First-principles data

1. the aqueous cleavage of the Si-Si bond of Si(SiH3)F2-SiH3 (a cluster model of silicon) by HF2⁻, no further explicit waters, etchant at 1 mol/L, associative path: PBE0-D3(BJ)/SMD//B3LYP-D4 (remark: this method missed its lab check; the change with temperature is unreliable; with so few waters the barrier may be far off) log10 of the reaction rate per bond in 1/s from the Eyring equation at 80 °C with 1 M etchant 4.2
2. HCl attack on an AlCl₂(H₂O)-NHAl(OH)₂(H₂O) cluster representing AlN with Al–N bond rupture in aqueous medium, extra explicit H2O: 3, etchant: 1 mol/L, preassociated, pathway: metal binds incoming ligand first: LC-ωPBE-D3(BJ)/SMD//B3LYP-D4 (remark: this method missed its lab check; the change with temperature is unreliable; a structure keeps a stray imaginary mode; the metal has fewer neighbors than in many solids, so may react far more easily than its film; the metal may hold too few waters; ωB97M-V's barriers on metals are below measured ones; forms with a further bridge, which can be much lower, were left out) log10(k_Eyring/s⁻¹) per bond at 80 °C with 1 mol/L pre-associated etchant 0.5
3. GeH(GeH₃)₂-GeH₃ + CH3COOOH reaction (aqueous Ge-Ge oxidation, cluster model of Ge), concerted oxidation with 3 additional explicit waters, etchant concentration 1 mol L⁻¹: ωB97M-V/C-PCM//B3LYP-D4 (remark: this method missed its lab check; the change with temperature is unreliable; B3LYP-D4 and ωB97M-V disagree, so the saddle may be misplaced; probably too high, as this functional overestimates saddles with a long O-O bond; ωB97M-V's barriers for Ge and SiGe are far above those from measured etch rates) log10 of the reaction rate per bond in 1/s from the Eyring equation at 80 °C with 1 M etchant -12.6
4. Hf–N bond cleavage in Hf(OH)₃-NHHf(OH)₃ (a cluster model of an oxidized hafnium nitride surface) by HF in aqueous solution, plus 3 explicit H2O, etchant conc. 1 M, route beginning with attachment of the incoming group to the metal: PBE0-D3(BJ)/SMD//B3LYP-D4 (remark: this method missed its lab check; the change with temperature is unreliable; the metal has fewer neighbors than in many solids, so may react far more easily than its film; the metal may hold too few waters; ωB97M-V's barriers on metals are below measured ones; forms with a further bridge, which can be much lower, were left out) log10 of the reaction rate per bond in 1/s from the Eyring equation at 80 °C with 1 M etchant 4.2